First-principles data

Crystal & Symmetry & Case & Theory & Remark & Result \\
\hline
ordered InSb$_{0.2}$P$_{0.2}$As$_{0.6}$ & P1 & - & rSCAN & - & computed energy band gap 0.20 eV \\
Zn2SeTe & P3m1 & (11-20) surface, 4.1 Å film & PBE+D3 & doubtful: it includes the strain energy of another functional's geometry & surface energy σ 0.36 J/m² \\
PtPdSi2 & Pmn21 & (100) surface, 3.6 Å film & PBEsol & - & computed energy band gap 0.00 eV \\
Ge2SSe & Pmc21 & sheet, 4 layers & rev-vdW-DF2 & - & conduction-band effective mass 1.77 m₀ \\
TiOCl & Pmmn & sheet, 2-layer-thick film & PBE+D3(BJ) & - & near-Fermi-level density of states (DOS, window half-width ≈ 0.2 eV) 0.528 states/eV per atom \\
Co$_{2}$Rh & P$\bar{3}$m1 & - & PET-OMat-S (machine-learned potential) & - & stiffness matrix element C44 87.92 GPa \\
AuW & Pm$\bar{3}$m & - & SevenNet-l3i5 (machine-learned potential) & doubtful: the cell and its end members may not have kept one structure & enthalpy of mixing ΔH$_{mix}$ with respect to pure Im$\bar{3}$m tungsten and Im$\bar{3}$m gold 648.2 meV per atom \\
NbMo2 & Fmmm & (100) surface, 7.9 Å film & PBEsol & - & near-Fermi-level density of states (DOS, window half-width ≈ 0.2 eV) 1.034 states/eV per atom \\